Simulation summary

Crystal & Space group & System & Method & Result \\
\hline
LaCu₂O₄ & C2/c & - & r2SCAN+U & shear modulus G 52 GPa; Young's modulus E 141 GPa \\
Pd₄Sn & R3̄m & (0001) surface & the study of adsorption in HSE06+D4 (starting from r2SCAN's structures) & energy change on hydrogen adsorption using the HSE06 hybrid functional with Grimme's D4 dispersion -0.74 eV; energy change on sulfur adsorption using the HSE06 hybrid functional with Grimme's D4 dispersion -0.75 eV; HSE06+D4 adsorption energy difference (H minus S) 0.01 eV \\